crystal & case & functional & remark & effective d$_{33}$ of a film clamped by its substrate, along the film normal [pm/V] \\
\hline
polar orthorhombic (Pca21) HfO2 with Ba on 6.25% of the cation sites and compensating vacancies on 3.12% of the O sites & (111) film at +2% biaxial strain, one quasi-random Hf30Ba2O62 cell, single domain, axis 1 the long one and 3 along the polarization as counted from fluorite & r²SCAN+rVV10 & not checked against measurements; functionals disagree widely & 2.96 \\